Computed values

A nanosheet of β-GaS [P6₃/mmc] (1-layer slab) was studied in rev-vdW-DF2, where its electron affinity equals 3.98 eV.
the beta-Ge₃N₄ (0001) surface (6.2 Å thick film) was studied in DFT-PBEsol, where its electron affinity equals 5.13 eV.
Within DFT (LDA), the rhombohedral SnPbSSe (11-20) surface [R3m] (4.2 Å thick film) is found to have an electron affinity of 3.73 eV.
Within DFT (LDA), the (100) surface of Bi2O2Se [I4/mmm] (3.9 Å film) is found to have an electron affinity of 3.68 eV.
A (110)-oriented film of InAs (about 9 Å thick, with antimony in place of the outermost arsenic) was studied in PBE+D3(BJ), where its electron affinity equals 3.78 eV.
the tetragonal rutile SnO₂ (001) surface (8.0 Å thick film) was studied in DFT-r2SCAN, where its electron affinity equals 5.72 eV. Experiment gives SnO2 (P42/mnm) an electron affinity of 4.45 eV.
Within DFT-PBEsol, the monoclinic GaCoNa₂O₄ (010) surface [C2/m] (5.9 Å thick film) is found to have an electron affinity of 3.40 eV.
Within DFT-r2SCAN, the zinc blende AlAs (110) surface (4.0 Å thick film) is found to have an electron affinity of 3.62 eV. When AlAs (F-43m) is measured, the electron affinity is 3.5 eV (300 K).
Within DFT-PBE, the (100) surface of matlockite-type BaFCl [P4/nmm] (4.4 Å film) is found to have an electron affinity of 1.82 eV.
Within r2SCAN+D3(BJ), a sheet of AgP2BiSe6 [R-3] (2 layers) is found to have an electron affinity of 3.92 eV.
The (0001) surface of layered hexagonal AlN [P63/mmc] (10.5 Å film) was studied in DFT (LDA), where its electron affinity equals 2.35 eV. As measured, AlN (phase not stated) has an electron affinity of 1.9 eV (clean surface, approximate).
the monoclinic Sb₄SeTe₅ (010) surface [C2/m] (8.5 Å thick film) was studied in DFT-r2SCAN, where its electron affinity equals 4.08 eV.
Within DFT-PBE, a (110) film of MgO (about 10 Å thick) is found to have an electron affinity of 2.62 eV.
the cubic CsI (001) surface [Fm-3m] (15.6 Å thick film) was studied in r2SCAN+D4, where its electron affinity equals 1.17 eV. In the lab, CsI (Pm-3m) shows an electron affinity of 0.1 eV.
Within DFT-PBE, the tetragonal ZrHfO₄ (110) surface [I4₁/a] (7.1 Å thick film) is found to have an electron affinity of 2.13 eV.
Within DFT-PBE, the (100) surface of PdF4 [I41md] (6.6 Å film) is found to have an electron affinity of 8.59 eV.
Within r2SCAN+D4, the monoclinic AgP₂ (001) surface [P2₁/c] (18.1 Å thick film) is found to have an electron affinity of 4.96 eV.
A (110)-oriented film of ZnCuO₂ (~8 Å thick ({110} of the parent tetragonal lattice), outermost Cu replaced by Pb) was studied in HSE03, where its electron affinity equals 4.04 eV.
A nanosheet of MoO₃-II (layer count 2) was studied in DFT-PBE, where its electron affinity equals 6.79 eV. Measurements on MoO3 (Pnma) find an electron affinity of 6.4 eV.
The (11-20) surface of CuPt-ordered InAlP2 [R3m] (8.1 Å film) was studied in HSE06@PBE, where its electron affinity equals 3.77 eV.
Within PW91, the (110) surface of MgCdO2 [P4/mmm] (9.2 Å film) is found to have an electron affinity of 3.87 eV.
the orthorhombic AlGaO₃ (100) surface [Pmn2₁] (7.7 Å thick film) was studied in DFT-PBE (remark: doubtful: the cells may differ in a second way, such as a distortion that only some of them made, so their differences needn't come from the stated change), where its electron affinity equals 4.10 eV.
the rhombohedral Al₄P₂AsSb (11-20) surface [R3m] (8.1 Å thick film) was studied in DFT-PBE, where its electron affinity equals 4.24 eV.
the monoclinic SnGe (010) surface [P2₁/m] (hydrogen-terminated film, 8.8 Å thick) was studied in DFT-PBE, where its electron affinity equals 3.98 eV.
the cubic CaF₂ (110) surface [Fm-3m] (9.4 Å thick film) was studied in DFT (LDA), where its electron affinity equals 1.13 eV.
Within optB88-vdW, a nanosheet of hexagonal MoSSe [P6₃mc] (1-layer slab) (remark: doubtful) is found to have an electron affinity of 3.85 eV.
the rhombohedral ZnMgTe₂ (11-20) surface [R3m] (6.6 Å thick film) was studied in DFT-PBEsol, where its electron affinity equals 3.65 eV.
Within DFT-PBEsol, the scheelite-type ZrGeO₄ (001) surface (10.5 Å thick film) is found to have an electron affinity of 3.66 eV.
Within HSE06@PBE, a nanosheet of monoclinic Sn₅S₃Se₇ [Cm] (1-layer slab) (remark: doubtful) is found to have an electron affinity of 5.04 eV.
the orthorhombic Ta₂O₅ (010) surface [Cmmm] (19.7 Å thick film) was studied in DFT-PBE, where its electron affinity equals 4.64 eV. When Ta2O5 (phase not stated) is measured, the electron affinity is 3.3 eV.
the tetragonal InSc₂YN₄ (100) surface [I4/mmm] (7.0 Å thick film) was studied in HSEsol, where its electron affinity equals 2.25 eV.
Within DFT-HSE06, a (001) film of RbBr (about 10 Å thick, with Cs for the outermost Rb) is found to have an electron affinity of 0.99 eV.